Calculated properties

## Zr2AlRu3 in P-3m1
DFT-PBE results
remark: doubtful: it includes the strain energy of another functional's geometry
enthalpy of mixing ΔH_mix from the Pm-3m end members ZrRu and AlRu: -37.87 meV per atom

## ZrAl2Ru3 in P-3m1
DFT-PBEsol results
remark: doubtful
enthalpy of mixing ΔH_mix from the Pm-3m end members ZrRu and AlRu: -17.96 meV per atom